Calculated properties

Within HSE06, substitutional hydrogen on an oxygen site, H_O, in amorphous indium gallium zinc oxide (In:Ga:Zn = 4:1:1) (electron chemical potential at the CBM, 17 sampled sites that can bind excess electrons) (remark: a learned potential made the glass; not checked against measurements) is found to have a share of sites whose stable charge is +1 of 100 %.
The reaction H2 → H* + H* (dissociative adsorption) on bare amorphous InGaZnO4 (1.16 nm² cell) was studied in r2SCAN+rVV10 (remark: this method missed its lab check on barriers; one patch of a glass that a learned potential made), where its activation barrier (from the adsorbed state) equals 0.18 eV and its transition-state energy (relative to the separated reactants) equals -0.06 eV.
Within r²SCAN, amorphous Ti47N33O20 (without spin) (remark: not checked against measurements; a learned potential made the glass) is found to have a density of 4.66 g/cm³ and a density of states at the Fermi level of 0.39 states/(eV atom).
Within rev-vdW-DF2, sulfur ad-atom on a single freestanding sheet of 2H-phase WS₂ (remark: not checked against measurements) is found to have a binding energy of the free neutral atom to the sheet (positive if bound) of 1.96 eV.
Within harmonic transition-state theory on RPBE//rev-vdW-DF2, the reaction CH4* → CH3* + H* on Ru(0001) (remark: the reactant is unbound in this method, so this means little) is found to have a log10 of the forward rate constant in s⁻¹ (200 °C) of 2.2, a log10 of the forward rate constant in s⁻¹ (300 °C) of 3.8 and a log10 of the forward rate constant in s⁻¹ (400 °C) of 4.9.
An In atom (neighbours O at 2.03, 2.14, 2.15 and 2.63 Å; H at 1.75 Å; nearest metal In at 2.99 Å; 1.75 Å from the defect) at an O vacancy holding one H (charge +1; as H on metal; the missing O was bonded to 2 In and 2 Zn; nearest metals In at 2.1 Å, In at 2.3 Å, Zn at 2.5 Å, Zn at 3.1 Å and In at 3.7 Å) in a-In–Ga–Zn–O with cation ratio In:Ga:Zn = 2:1:2 was studied in LAK on r2SCAN geometries (remark: such values missed their lab check, which had only other elements; a learned potential made the glass), where its quadrupole coupling C_Q of ¹¹⁵In equals -422 MHz and its field-gradient asymmetry η equals 0.17.
The reaction Hf-O + NH3 → Hf-NH2 + H-O of one molecule with one Hf-O bond in amorphous-phase HfSiO₄ (lowest of all such bonds tested) was studied in r2SCAN on r2SCAN+rVV10 geometries (remark: barely checked against measurements; a learned potential made the glass; probably about 0.2 eV too low, to judge by coupled cluster on molecules; the search is unsure in glasses with a metal; the attacked bond doesn't fully break), where its transition-state energy (relative to the free gas and the empty glass) equals 0.01 eV.
Within r2SCAN + transition-state theory with a kT/h prefactor, V_N near the Al₂O₃/Al₀.₂₅Ga₀.₇₅N(0001) interface (4.0 Å into the Al0.25Ga0.75N from interface 1, the Ga face, (0001), of Al0.25Ga0.75N against Al2O3, total charge +2, reaction: H in the N vacancy → the vacancy + H on a nearby anion) (remark: one path at one site in one model; the products have a lower arrangement; not checked against measurements) is found to have a log10 of the zero-point-corrected reverse rate per second (at 125 °C) of 6.1 and a log10 of the zero-point-corrected reverse rate per second (at 400 °C) of 9.1.
an O vacancy near the interface of SiO2 on the polar faces of GaN (5.9 Å into the amorphous SiO2 from interface 2, the N face, (000-1), of GaN against SiO2, at a site bonded to 2 Si) was studied in HSE06 (remark: one site in one model; shallow levels aren't counted; includes a wider rearrangement of the stack), where its stable charge with the Fermi level at the VBM of GaN equals 2 e and its stable charge with the Fermi level at the CBM of GaN equals 0.00 e.
Within ωB97M-V//ωB97X-D3(BJ), gaseous Mn(NH2NH)Cp is found to have a ground-state spin multiplicity of 6.
Within B2GP-PLYP-D3(BJ)//ωB97X-D3(BJ), the gas-phase ion-pair formation e⁻ + ZrCp2Cl → ZrCpCl⁺ + Cp⁻ + e⁻ (remark: not checked against measurements) is found to have a thermochemical threshold energy at 0 K of 9.17 eV.
One impact of a neutral 14 eV Ar atom on (0001)-oriented graphite (incident angle 60° (0° = normal), undeflected path 1.80 Å from one C and 0.95 Å from a second, both in the top layer, sample at 0 K, depths referenced to the topmost host atom, negative outward) was studied in r2SCAN molecular dynamics (remark: one trajectory, not a mean), where its gain in potential energy (at 49.2 fs) equals 2.98 eV, its gain in potential energy (at 51.1 fs) equals 3.03 eV, its gain in potential energy (at 70.2 fs) equals 2.60 eV, its gain in potential energy (at 89.4 fs) equals 2.30 eV, its gain in potential energy (at 108.4 fs) equals 2.54 eV and its gain in potential energy (at 127.5 fs) equals 2.30 eV.
Within r2SCAN with HSE06 band edges + a hydrogenic model with r2SCAN's band mass, a Te_As center in AlAs (remark: this method missed its lab check) is found to have a transition level above valence band (+1/0) of 2.05 eV and a transition level below conduction band (+1/0) of 0.04 eV.
an isolated pair of neutral Si and Ir atoms (lowest electronic state found, relative to the separate atoms) was studied in scalar-relativistic Hartree-Fock (remark: not checked against measurements), where its interaction energy (0.6 Å apart) equals 848.8 eV, its interaction energy (0.7 Å apart) equals 502.1 eV and its interaction energy (0.8 Å apart) equals 308.8 eV.
An O atom (bonded to 3 In; 3.10 Å from the defect) at an O vacancy (charge +2; the missing O was bonded to 4 In; nearest metals In at 2.1 Å, In at 2.2 Å, In at 2.3 Å, In at 2.7 Å and In at 3.5 Å) in In₂O₃ with an amorphous structure was studied in r²SCAN (remark: not checked against measurements; a learned potential made the glass; the structure isn't a minimum in HSE06; includes a lasting rearrangement of the glass; without the cell's charged background, about 0.2 eV higher per unit of positive charge; with the core hole its sign may differ), where its initial-state O 1s binding-energy shift (relative to its element's mean in the defect-free film) equals -0.08 eV and its initial-state O 1s binding-energy shift (relative to the same atom without the defect) equals -0.05 eV.
a C vacancy near the interface of SiO2 on 4H-SiC(11-20) (3.8 Å inside the 4H-SiC as measured from interface 2, site with 4 bonds to Si) was studied in HSE06 (remark: one site in one model; a metastable level; a nearby site is lower; a lower state of another sort isn't counted; this method missed its lab check), where its transition level above valence band of 4H-SiC (+2/+1) equals 1.45 eV, its transition level below conduction band of 4H-SiC (+2/+1) equals 1.69 eV, its transition level above valence band of amorphous SiO2 (+2/+1) equals 3.57 eV and its transition level below conduction band of amorphous SiO2 (+2/+1) equals 3.90 eV.
a free pair of neutral manganese and tungsten atoms (energetically most favorable electronic state identified) was studied in scalar-relativistic r2SCAN, where its energy of the next electron configuration found above the lowest (0.8 Å apart) equals 0.64 eV, its energy of the next electron configuration found above the lowest (0.9 Å apart) equals 0.56 eV, its energy of the next electron configuration found above the lowest (1 Å apart) equals 0.45 eV, its energy of the next electron configuration found above the lowest (1.1 Å apart) equals 0.28 eV, its energy of the next electron configuration found above the lowest (1.2 Å apart) equals 0.04 eV and its energy of the next electron configuration found above the lowest (1.3 Å apart) equals 0.21 eV.
Within LAK on r2SCAN geometries, an In atom (neighbours O at 2.18, 2.19, 2.21, 2.24 and 2.26 Å; nearest metal Zn at 3.16 Å; 4.48 Å from the defect) at interstitial H (charge 0; as H on metal; nearest metals Zn at 1.8 Å, Zn at 1.8 Å, Zn at 1.8 Å, In at 2.9 Å and Zn at 3.3 Å) in a-In–Ga–Zn–O with cation ratio In:Ga:Zn = 5:1:6 (remark: a learned potential made the glass; the structure isn't a minimum in HSE06; the isotropic part lacks core polarization; this form is never the stable one in HSE06) is found to have an isotropic ¹¹⁵In hyperfine coupling of -54.3 MHz, a principal ¹¹⁵In hyperfine value (smallest in size) of -52.2 MHz, a principal ¹¹⁵In hyperfine value (middle in size) of -55.1 MHz and a principal ¹¹⁵In hyperfine value (largest in size) of -55.6 MHz.
H2O adsorbed on Si-terminated HfSi(210) (axes b < c < a) was studied in RPBE//rev-vdW-DF2 (remark: the same calculation in rev-vdW-DF2 missed its lab check), where its adsorption energy (negative if bound) equals -0.60 eV.
RuO4 adsorbed on a full inhibitor layer of butyl(dimethylamino)dimethylsilane (bound by SiMe2(nBu)(NMe2) + H* → SiC6H15* + C2H7N; 2.1 per nm²), less one molecule per cell, on amorphous SiO2 with 4.1 OH per nm² (1.45 nm² cell, gas at 10 Pa) was studied in transition-state theory on rev-vdW-DF2//r2SCAN+rVV10 (remark: not checked against measurements; one patch of a glass that a learned potential made; the slab has a lower form; with estimated vibrations), where its log10 of the equilibrium fractional coverage by the intact molecule, ignoring reactions (250 °C) equals -8.5.
Within HSE06, the N_O defect in a-In-Ga-O (In/Ga = 2/1) (at an O site with original bond lengths of 1.87 and 1.92 Å (Ga–O) and 2.24 Å (In–O)) (remark: a learned potential made the glass; not checked against measurements, and a related check on crystals missed; a single hole may be bound too weakly; one site in one model; may include the glass's own relaxation) is found to have a transition level below conduction band (+1/0) of -0.35 eV, a transition level below conduction band (0/-1) of 0.85 eV, a transition level above valence band (+1/0) of 2.78 eV and a transition level above valence band (0/-1) of 1.59 eV.
A Bi_As center in GaAs (charge state q = 0) was studied in HSE06, where its distance from Bi to Ga (the 4 nearest Ga) equals 2.63 Å and its stretching force constant between Bi and Ga (the 4 nearest Ga) equals 6.9 eV/Å².
One CO2 molecule in BPSG with an atomic ratio B:P:Si = 3:2:14 (modeled as Si₂₈B₆P₄O₇₅) (at the minimum-energy site of one simulation cell, centre 2.95 Å from the closest atom of the guest-free glass, closest contact C···O = 2.94 Å) was studied in r2SCAN+rVV10 (remark: not checked against measurements; the glass is a bond-switching model), where its solution energy (from the free gas, negative if bound) equals -0.48 eV and its zero-point correction to the solution energy equals 0.02 eV.
Within ωB97X-D3(BJ), the transition state of the gas-phase reaction MoOCl4 + SiF(OH)(OSiH3)2 → MoO(OSiF(OSiH3)2)Cl3 + HCl (singlet path; second reactant: a molecular model of a silanol beside a fluoride; surface modeled: silica) is found to have a Mo-Cl distance (breaking bond) of 2.74 Å, a Mo-Cl Mayer bond order (breaking bond) of 0.54, a H-O distance (breaking bond) of 1.22 Å, a H-O Mayer bond order (breaking bond) of 0.37, a Mo-O distance (forming bond) of 2.03 Å and a Mo-O Mayer bond order (forming bond) of 0.57.
Y-doped wurtzite Al₀.₇₅Sc₀.₂₅N with Y on 8.33% of cation sites ((0001) film, -3% biaxial strain, one Al₃₂Sc₁₂Y₄N₄₈ SQS) was studied in r2SCAN+rVV10 (remark: not checked against measurements), where its lattice constant a equals 3.185 Å and its lattice constant c equals 5.194 Å.
Within B2GP-PLYP-D3(BJ)//ωB97X-D3(BJ), the ZrOCl⁻ + Cl dissociation channel of electron attachment to an isolated ZrOCl₂ molecule (remark: not checked against measurements) is found to have a thermochemical threshold energy at 0 K of 3.60 eV.
Within rev-vdW-DF2//r2SCAN+rVV10, the etch step (*Si)2(*SiF)Si• + Br2(g) → (*Si)2(*SiF)SiBr + Br(g) (the dangling bond taking Br from Br2) on F-terminated Si(100)-(2×1) (one F per dimer atom) (supercell cross-section 1.18 nm²) (remark: not checked against measurements; other bonds change too) is found to have a desorption energy of the gaseous product of 1.70 eV.
The reaction aniline → NHPh* + H* (by N-H scission) on clean (110) surface of tantalum (1.23 nm² supercell, gas pressure 10 Pa) was studied in transition-state theory on rev-vdW-DF2//r2SCAN+rVV10 (remark: this method missed its lab check on sticking probabilities; with estimated vibrations), where its log10 of the rate constant of the reaction from the adsorbed state in s⁻¹ (250 °C) equals 7.7.
rock-salt TaC was studied in r2SCAN + Boltzmann transport (remark: this method missed its lab check; the phonons aren't converged; the mean free path is too short for Boltzmann transport to be reliable), where its phonon-limited resistivity at 295 K equals 21.0 μΩ cm, its phonon-limited resistivity at 373 K equals 27.2 μΩ cm and its phonon-limited resistivity at 673 K equals 48.9 μΩ cm.
Within HSE06 on r2SCAN+rVV10 geometries, a free-standing (010) film of 6 cation layers cut from monoclinic (P21/c) HfO2 (with 2 × (O replaced by NH) on each face per 26 Å² cell) (remark: not checked against measurements) is found to have a surface energy (mean of both faces, relative to the crystal and free NH3 and H2O at 0 K) of 2.6 J/m², an energy relative to the bulk monoclinic (P21/c) phase and free NH3 and H2O at 0 K of 717.8 meV per cation and an energy change from the bare film (per O replaced by NH, taking up NH3 and giving off H2O, negative if favorable) of 0.977 eV.
A Ru_N center in TaN in P-6m2 was studied in r²SCAN, where its Bader charge of Ru equals -1.08 e, its magnetic moment of Ru equals 0.0 μB, its relaxation volume equals 16.4 Å³, its shortest Ru-Ta distance equals 2.30 Å and its shortest Ru-N distance equals 2.71 Å.
Within r²SCAN, amorphous indium zinc oxide (In:Zn = 1:2 in atomic ratio) with interstitial hydrogen (net charge -1, bond lengths: H-Zn 1.67/1.96 Å, H-In 1.96 Å, closest H-O contact: 2.34 Å) (remark: a learned potential made the glass; this method's wavenumbers just missed their lab check) is found to have a highest harmonic wavenumber of H of 1477 cm-1 and a Bader charge of H of -0.44 e.